Computed values

Crystal; Symmetry; Case; Functional; Remark; Result
diamond-cubic Ge; Fd-3m; Si on Ge's site, neutral, 1e20 defects/cm³; HSE06 (partly with r2SCAN force constants) + T-matrix and Boltzmann transport; the same calculation in r2SCAN missed its lab check; "lattice thermal conductivity at 300 K with a boundary scattering length of 20 nm 8.13 W/m-K; lattice thermal conductivity at 300 K with a boundary scattering length of 100 nm 17.8 W/m-K; lattice thermal conductivity at 300 K with a boundary scattering length of 1000 nm 33.6 W/m-K"
B-Ta2O5; -; Er_Ta; DFT (r2SCAN); -; "erbium Bader net charge at a total defect charge of 0 2.23 e; erbium Bader net charge at a total defect charge of -2 2.23 e"
tetragonal HfO2; -; Cr_Hf; r2SCAN with HSE06 band edges; "less sure for a partly filled d or f shell; a charge may not be stable; the host's gap may be too narrow; this method missed its lab check"; "(+2/+1) CTL above the VBM 1.68 eV; (+2/+1) CTL below the CBM 4.69 eV; (+1/0) CTL above the VBM 1.79 eV; (+1/0) CTL below the CBM 4.57 eV"
substitutional defect Fe_Se in an unsupported 2H-MoSe2 sheet one monolayer thick; -; -; r2SCAN+rVV10 + spin-orbit coupling; such values missed their lab check; "(+1/0) CTL above the VBM 0.40 eV; (+1/0) CTL below the CBM 1.07 eV; charge-state transition energy E(+1/0) on the absolute vacuum scale -5.08 eV; (0/−1) CTL above the VBM 1.28 eV; (0/−1) CTL below the CBM 0.19 eV; charge-state transition energy E(0/-1) on the absolute vacuum scale -4.20 eV"
Nb; Im-3m; in shear on (123) along [-1-11], other stresses relaxed; DFT (PBEsol); -; "true stress in shear at 14% strain 5.59 GPa; true stress in shear at 17.5% strain 6.71 GPa; true stress in shear at 19.2% strain 7.01 GPa; true stress in shear at 21% strain 7.09 GPa; true stress in shear at 22.8% strain 6.89 GPa; true stress in shear at 24.5% strain 6.36 GPa"
low-density a-InGaZnO4 model with ρ = 4.75 g·cm⁻³; -; O atom (neighbours Zn at 2.06 Å (which has 4 O), In at 2.07 Å (4 O), In at 2.09 Å (5 O)), quenched, defect-free, sample ID 4, 1 eV broadening applied, energy calibrant: measured ZnO peak; r2SCAN with a full core hole; "not checked against measurements; a learned potential made the glass"; "O K-edge absorption cross section at the 1st of 4 peaks 0.87 Mb; σ_abs at O K-edge peak 2 of 4 0.50 Mb; photoabsorption cross-section σ at the 3rd of 4 O K-edge peaks 0.64 Mb; O K-edge absorption cross section at the 4th of 4 peaks 0.50 Mb"
S + Xe system (two neutral atoms in free space); -; state: lowest found, energy reference: free atoms; scalar-relativistic CCSD(T); not checked against measurements; "V(r = 0.9 Å) 242.6 eV; V(r = 1 Å) 166.3 eV; V(r = 1.1 Å) 115.0 eV; V(r = 1.2 Å) 78.95 eV; V(r = 1.3 Å) 53.40 eV; V(r = 1.4 Å) 35.59 eV"
CH3C(O)2CHC(C)O* + O* → CH3C(O)2CC(C)O* + OH* on Mo(110); -; -; RPBE//rev-vdW-DF2; -; ETS − EIS, with the reactants adsorbed separately as the initial state 2.20 eV